Zr2N2S (P-3m1)
functional: r2SCAN
minimum optical phonon frequency ω_min at the Γ point (imaginary modes negative): 163.3 1/cm

fluorite-type cobalt disilicide (No. 225), at 15 GPa
functional: LDA
minimum optical phonon frequency ω_min at the Γ point (imaginary modes negative): 387.4 1/cm

CdHgSeTe (P3m1)
functional: PET-MAD-S 1.6 (machine-learned potential)
minimum optical phonon frequency ω_min at the Γ point (imaginary modes negative): 20.87 1/cm

TiLi2Al (Fm-3m)
functional: PBE
minimum optical phonon frequency ω_min at the Γ point (imaginary modes negative): 231.1 1/cm

K4NbO6Sb (No. 143)
functional: MACE-MPA-0 (machine-learned potential)
minimum optical phonon frequency ω_min at the Γ point (imaginary modes negative): 55.30 1/cm

ordered PbS0.5Se0.5 (No. 166), +1.5% biaxial strain in the (0001) plane
functional: PET-MAD-S 1.6 (machine-learned potential)
minimum optical phonon frequency ω_min at the Γ point (imaginary modes negative): 40.82 1/cm

ordered TiSi0.5Ge0.5 (No. 12), +2.4% biaxial strain in the (001) plane
functional: PET-MAD-S 1.6 (machine-learned potential)
minimum optical phonon frequency ω_min at the Γ point (imaginary modes negative): 89.41 1/cm

BN (boron nitride) (No. 42), at 3 GPa
functional: rev-vdW-DF2
minimum optical phonon frequency ω_min at the Γ point (imaginary modes negative): 730.5 1/cm

ordered Na0.5Li0.5C (No. 44), +2% biaxial strain in the (010) plane
functional: PBE
minimum optical phonon frequency ω_min at the Γ point (imaginary modes negative): 173.8 1/cm

La2LuAlO6 (P4/mmm)
functional: MACE-MPA-0 (machine-learned potential)
minimum optical phonon frequency ω_min at the Γ point (imaginary modes negative): -204.4 1/cm

rutile-type zirconia
functional: PBEsol
minimum optical phonon frequency ω_min at the Γ point (imaginary modes negative): 114.5 1/cm
average high-frequency dielectric constant: 5.150
zero-frequency electronic refractive index (directional average): 2.269
optical birefringence (extraordinary minus ordinary): 0.140
experimental value: ZrO2 (baddeleyite, P21/c): size of the birefringence = 0.07 (greatest minus least index); ZrO2 (phase not stated): electronic permittivity = 4.8 (from refractive index squared), refractive index = 2.1 (at 633 nm)

Sc2InGaO6 (P-6m2)
functional: MACE-MPA-0+D3(BJ) (machine-learned potential)
minimum optical phonon frequency ω_min at the Γ point (imaginary modes negative): -133.9 1/cm